La₃LuW₆O₂₄ (No. 1) by DFT (LDA) (remark: doubtful: it includes the strain energy of another functional's geometry) => enthalpy of mixing ΔH_mix from the C2/c end members La₂W₃O₁₂ and Lu₂W₃O₁₂ 7.162 meV per atom